Simulation summary

Compound  Symmetry  System  Theory  Remark  ΔE_f [eV]
WMo3N4  P-6m2  neutral N interstitial, 32-atom cell, from the pure elements  rSCAN  doubtful: it includes the strain energy of another functional's geometry  2.82
NiAs-type platinum monobismuthide  -  neutral v_Pt defect, supercell of 32 atoms, under platinum-rich conditions  DFT (LDA)  -  0.66